Simulation summary

r²SCAN gives scandium tin sulfide (Sc5Sn3S) [#193] an unscreened plasma energy of the conduction electrons of 1.69 eV, a minimum unscreened plasma energy over polarizations of 1.62 eV, an energy of the lowest-lying plasmon of 15.38 eV, a solar absorptance of an opaque sample of 51 %, a VLT (10 nm film) of 26 % and a hyperbolic window width of 0.00 eV. r²SCAN gives manganese nickel palladium nitride (Mn6NiPdN2) [#123] an unscreened plasma energy of the conduction electrons of 3.03 eV, a minimum unscreened plasma energy over polarizations of 2.36 eV, an energy of the lowest-lying plasmon of 11.30 eV, a solar absorptance of an opaque sample of 48 %, a VLT (10 nm film) of 27 % and a hyperbolic window width of 0.00 eV. r²SCAN gives Nb10Si6B [#162] an unscreened plasma energy of the conduction electrons of 3.12 eV, an energy of the lowest-lying plasmon of 20.15 eV, a solar absorptance of an opaque sample of 43 %, a VLT (10 nm film) of 22 %, a hyperbolic window width of 0.00 eV and a mean imaginary part of the interband dielectric function from 800 to 2500 nm of 44. r²SCAN gives titanium oxide (Ti5O) [#15] an unscreened plasma energy of the conduction electrons of 2.03 eV, a minimum unscreened plasma energy over polarizations of 1.58 eV, an energy of the lowest-lying plasmon of 9.14 eV, a solar absorptance of an opaque sample of 43 %, a VLT (10 nm film) of 18 % and a hyperbolic window width of 0.00 eV. r²SCAN gives LaCuZn [Pnma] an unscreened plasma energy of the conduction electrons of 2.98 eV, a minimum unscreened plasma energy over polarizations of 2.61 eV, an energy of the lowest-lying plasmon of 12.30 eV, a localised surface plasmon Q factor (−ε1/ε2) for 633 nm light of 0.53, a solar absorptance of an opaque sample of 34 % and a VLT (10 nm film) of 28 %. r²SCAN predicts that the Mo-Cu compound MoCu4 [#139] has an unscreened plasma energy of the conduction electrons of 6.54 eV, a minimum unscreened plasma energy over polarizations of 4.57 eV, an energy of the lowest-lying plasmon of 12.94 eV, a localised surface plasmon Q factor (−ε1/ε2) for 633 nm light of 0.52, a solar absorptance of an opaque sample of 30 % and a VLT (10 nm film) of 23 %. r²SCAN predicts that Tb2CuGe6 [Amm2] has an unscreened plasma energy of the conduction electrons of 3.93 eV, a minimum unscreened plasma energy over polarizations of 2.87 eV, an energy of the lowest-lying plasmon of 16.00 eV, a localised surface plasmon Q factor (−ε1/ε2) for 633 nm light of 0.23, a solar absorptance of an opaque sample of 36 % and a VLT (10 nm film) of 21 %. r²SCAN predicts that the La-Mg-Rh compound La2Mg3Rh2 [#12] has an unscreened plasma energy of the conduction electrons of 3.17 eV, a minimum unscreened plasma energy over polarizations of 2.88 eV, an energy of the lowest-lying plasmon of 11.47 eV, a localised surface plasmon Q factor (−ε1/ε2) for 633 nm light of 0.02, a solar absorptance of an opaque sample of 42 % and a VLT (10 nm film) of 24 %. r²SCAN gives the Ta-Nb-Mn compound Ta4Nb3Mn [#123] an unscreened plasma energy of the conduction electrons of 6.75 eV, a minimum unscreened plasma energy over polarizations of 4.58 eV, an energy of the lowest-lying plasmon of 21.54 eV, a localised surface plasmon Q factor (−ε1/ε2) for 633 nm light of 0.23, a solar absorptance of an opaque sample of 34 % and a VLT (10 nm film) of 22 %. r²SCAN gives the Mg-Pd-Au-Sn compound Mg5PdAu2Sn2 [#127] an unscreened plasma energy of the conduction electrons of 5.53 eV, a minimum unscreened plasma energy over polarizations of 4.99 eV, an energy of the lowest-lying plasmon of 10.42 eV, a localised surface plasmon Q factor (−ε1/ε2) for 633 nm light of 1.5, a solar absorptance of an opaque sample of 19 % and a VLT (10 nm film) of 24 %. r²SCAN gives CaV2Al20 [Fd-3m] an unscreened plasma energy of the conduction electrons of 2.79 eV, an energy of the lowest-lying plasmon of 16.12 eV, a localised surface plasmon Q factor (−ε1/ε2) for 633 nm light of 0.29, a solar absorptance of an opaque sample of 29 %, a VLT (10 nm film) of 12 % and a mean imaginary part of the interband dielectric function from 800 to 2500 nm of 86. r2SCAN+rVV10 gives BaAu2Bi2 [I4/mmm] an unscreened plasma energy of the conduction electrons of 5.52 eV, a minimum unscreened plasma energy over polarizations of 1.98 eV, an energy of the lowest-lying plasmon of 11.12 eV, a localised surface plasmon Q factor (−ε1/ε2) for 633 nm light of 0.00, a solar absorptance of an opaque sample of 42 % and a VLT (10 nm film) of 36 %.